Calculated properties

La3Pd3In2Sn (Amm2) by r2SCAN → In 5s orbital occupancy per atom 1.1, DOS-weighted average of E − E_F over occupied In 5s states -5.43 eV, In 5p orbital occupancy per atom 2.1, DOS-weighted average of E − E_F over occupied In 5p states -2.04 eV, Sn 5s orbital occupancy per atom 1.3, DOS-weighted average of E − E_F over occupied Sn 5s states -7.42 eV
NbSeI3 (C2/c) by r2SCAN+rVV10 → Nb 4d orbital occupancy per atom 4.0, Se 4p orbital occupancy per atom 4.0, VBM-referenced center of mass of the occupied Se 4p partial DOS -3.70 eV, I 5p orbital occupancy per atom 5.2, VBM-referenced center of mass of the occupied I 5p partial DOS -2.31 eV
Gd3ZrO (Pm-3m) by r2SCAN → Gd 5d orbital occupancy per atom 2.1, DOS-weighted average of E − E_F over occupied Gd 5d states -1.51 eV, Gd 4f orbital occupancy per atom 7.0, DOS-weighted average of E − E_F over occupied Gd 4f states -5.24 eV, Zr 4d orbital occupancy per atom 2.8, DOS-weighted average of E − E_F over occupied Zr 4d states -0.99 eV
MnCr2Te4 (Fd-3m) by r2SCAN+rVV10 → Mn 3d orbital occupancy per atom 5.4, DOS-weighted average of E − E_F over occupied Mn 3d states -4.09 eV, Cr 3d orbital occupancy per atom 4.8, DOS-weighted average of E − E_F over occupied Cr 3d states -2.72 eV, Te 5s orbital occupancy per atom 1.8, DOS-weighted average of E − E_F over occupied Te 5s states -11.67 eV
Hf6CrIn2 (P-62m) by r2SCAN → In 5p orbital occupancy per atom 2.5, DOS-weighted average of E − E_F over occupied In 5p states -2.37 eV
SrPd4GaSn2 (R-3m) by r2SCAN → Pd 4d orbital occupancy per atom 9.4, DOS-weighted average of E − E_F over occupied Pd 4d states -3.29 eV, Ga 4s orbital occupancy per atom 1.2, DOS-weighted average of E − E_F over occupied Ga 4s states -7.20 eV, Ga 4p orbital occupancy per atom 2.1, DOS-weighted average of E − E_F over occupied Ga 4p states -4.17 eV
RbCuFeBr5 (P1) by r2SCAN+U+rVV10 → Br 4p orbital occupancy per atom 5.6, VBM-referenced center of mass of the occupied Br 4p partial DOS -2.21 eV
ScCoPt2 (P4/mmm) by r2SCAN → Sc 3d orbital occupancy per atom 1.9, DOS-weighted average of E − E_F over occupied Sc 3d states -3.14 eV, Co 3d orbital occupancy per atom 7.7, DOS-weighted average of E − E_F over occupied Co 3d states -2.22 eV, Pt 5d orbital occupancy per atom 9.0, DOS-weighted average of E − E_F over occupied Pt 5d states -3.72 eV